First-principles data

| Formula | Space group | System | Theory | m$_e$* [m0] |
|---|---|---|---|---|
| BaSe$_4$SrTl$_4$ | P2/m | using the BaSrTl$_4$S$_4$ cell parameters | DFT (r2SCAN) | 0.41 |
| Mg2Ga2O5 | P63/mmc | on the lattice of Mg2In2O5 | DFT (r2SCAN) | 0.24 |
| Cd$_5$S$_5$SeZn | Cm | - | DFT (PBEsol) | 0.11 |
| BaPbSeTe | R3m | - | DFT (r2SCAN) | 0.24 |
| C$_4$H$_{12}$F$_4$O$_2$Se$_2$Sn$_2$ | P$\bar{1}$ | pressurized to 1 GPa | HSE06+D3(BJ) | 1.44 |
| HfZr2S6 | P-3m1 | - | LAK | 0.61 |
| InAl3SbAs3 | P3m1 | +1% biaxial strain in the (0001) plane | DFT (r2SCAN) | 0.12 |
| Mg4SnSiO8 | P3m1 | -2% uniaxial strain along [1-100] | DFT (PBEsol) | 0.41 |
| germanium(IV) fluoride | C2/c | - | vdW-DF-cx | 0.80 |
| H$_6$MgSn | R$\bar{3}$ | - | DFT (PBEsol) | 0.26 |
| Pb$_2$SSe$_3$Sn$_2$ | P3m1 | - | SOGGA11 | 0.20 |
| CdPb$_4$S$_5$ | I4/mmm | under uniaxial strain of -1% in the [100] direction | DFT (PBEsol) | 0.24 |
| Bi$_4$LiNb$_3$O$_{14}$ | C2/c | +1.5% shear deformation between [001] and [010] | DFT (PBEsol) | 1.23 |
| Be2HgZn2Se5 | R3m | -1.5% uniaxial strain along [11-20] | DFT (PBEsol) | 0.11 |
| Au2N2C2SO | Pm | - | rev-vdW-DF2 | 0.89 |
| Po$_2$Rb$_2$Sn | Ibam | - | DFT (PBEsol) | 0.72 |